DFT results

Q: What does DFT-PBEsol give for LaBi (space group Fm-3m)?
A: The calculated band-gap energy is 0.00 eV.
Experiment gives it a band gap of 0 eV (NaCl type, a metal, no gap).

Task: estimate the hybrid DFT (HSE06) result for RbCl (space group Pm-3m) (+1% biaxial strain in the (111) plane).
Answer: calculated band-gap energy 6.03 eV
In the lab, unstrained RbCl (NaCl type, Fm-3m) shows a band gap of 8.2 eV.